Simulation summary

[r2SCAN] ZrVP (Pnma), (001) surface, ending in Zr over P: azimuthally averaged tensile surface stress = 2.4 N/m
[r2SCAN] (111) Fe2NiPd surface (P4/mmm), terminated by Fe2NiPd over Fe2NiPd: specific surface energy = 2.0 J m⁻²
[r²SCAN+U] Gd0.125Ca0.875TiO3 (Pnma), random alloy: average sphere-integrated spin moment magnitude per Gd atom = 6.86 μB, average sphere-integrated spin moment magnitude per Ti atom = 0.10 μB
[r2SCAN] LuCu2O4 (C2/c): heat of formation = -1.9 eV per atom
[r2SCAN] (110) Ti6Ga2C surface (Fm-3m), terminated by Ti2Ga2C over 4 Ti: work function φ = 3.9 eV
[r²SCAN with HSE06 band edges] CuAlTeS (Cc), interstitial H, Δμ at the growth limit of lowest defect ΔH_f: E_form at the VBM (q = +1) = 1.07 eV, E_form at the VBM (q = 0) = 1.85 eV, E_form at the VBM (q = -1) = 2.79 eV
[HSE06] Li2U3O7(PO4)2 (I41/amd), (103) surface, ending in O over Li, UO3 (out of U2O5), O, P, O, UO2 (out of U2O5), O, OP and UO4, from the bulk band edges: conduction band minimum below the vacuum level = 2.5 eV
[r²SCAN with HSE06 band edges] KZn4P3 (R-3m), native K interstitial, Δμ at the growth limit of lowest defect ΔH_f (remark: further charges may be stable): E_form (E_F at midgap) = 3.15 eV
[r²SCAN+rVV10] (010) LiHSO4 surface (P21/c), terminated by LiO over O, from the bulk band edges: conduction band minimum below the vacuum level = 0.9 eV
[r²SCAN+rVV10 with HSE06 band edges] Ba2YAlSe5 (P-1), interstitial H, Δμ at the growth limit of lowest defect ΔH_f: E_form (E_F at midgap) = 1.44 eV
[r2SCAN] (110) Ca4Fe9O17 surface (C2), terminated by 2 O over Fe, FeO3, Ca, 2 Fe and O and, on the other side, terminated by 2 O over Fe: surface energy averaged over both terminations = 1.16 J m⁻², average isotropic surface stress (positive = tensile) = 0.6 N/m
[r²SCAN+rVV10 with HSE06 band edges] YAuS2 (R-3m), antisite Y on the Au sublattice (remark: further charges may be stable): spectral width of the emission at T = 300 K (e⁻ capture, initial q = +2) = 0.44 eV
[RPA+ on r²SCAN's orbitals] Al2O3, Cu diffusing interstitially, corundum, +1 charge state (remark: this method missed its lab check): E_m in the (0 0 1) plane = 1.99 eV
[HSE06] Ag2MgSnSe4 (I-4), Se vacancy (remark: further charges may be stable): trap level E_t − E_v (+2/0) = 0.29 eV, trap depth E_c − E_t (+2/0) = 1.02 eV
[r2SCAN] (110) ZnAl4O7 surface (C2/c), terminated by O over Al, from the bulk band edges: conduction band minimum below the vacuum level = 2.5 eV
[r2SCAN] epsilon-Ag3Sn (Pmmn), dilute Si solute (remark: it replaces Sn): enthalpy of dissolution per solute atom at saturation = 0.89 eV, misfit volume ΔV = -8.1 Å³ per solute atom
[r2SCAN] Cu2ZnO4 (Fd-3m), (311) surface, ending in 3 O over O, from the bulk band edges: ionization potential (IP) = 6.9 eV
[r²SCAN on a learned potential's paths] La5Ge6 (Cmmm), Ge vacancy hopping, path: the easiest: migration barrier = 0.91 eV
[r²SCAN+rVV10] BiGaS3 (Ama2): ionisation energy I of the free-standing layer = 6.47 eV, depth of the monolayer conduction band minimum below the vacuum level = 4.28 eV, single-layer thickness (outermost atoms, center to center) = 7.76 Å, interlayer distance in the bulk crystal = 10.69 Å, d_min (interlayer, atom to atom) = 3.54 Å
[r2SCAN] MgO, P diffusing interstitially, rock-salt, -1 charge state (remark: this method missed its lab check): activation energy for 3D migration = 1.27 eV
[r2SCAN] (001) Na3MgHP2O8 surface (P-1), terminated by a half-occupied layer of NaH over O: outward relaxation of surface H atoms relative to the slab center = -0.35 Å, outward relaxation of surface Na atoms relative to the slab center = -0.30 Å
[r²SCAN with HSE06 band edges] RbBe2P3O10 (C2/c), Cu substitutional on Be, Δμ at the growth limit of lowest defect ΔH_f: E_form at the VBM (q = +1) = -0.34 eV, E_form at the VBM (q = 0) = 0.74 eV, E_form at the VBM (q = -1) = 5.07 eV
[r²SCAN with HSE06 band edges] KTlO2 (R-3m), Sn substitutional on Tl (remark: further charges may be stable): trap depth E_c − E_t (+1/0) = 0.03 eV
[r²SCAN with HSE06 band edges] K4Er3ScO8 (R-3m), O vacancy, lattice site 18h, frac. coords 0.16 0.84 0.56, in the growth limit where the defect forms most readily (remark: further charges may be stable): E_form at the VBM (q = +2) = -4.52 eV, E_form at the VBM (q = +1) = -1.82 eV, E_form at the VBM (q = 0) = 2.39 eV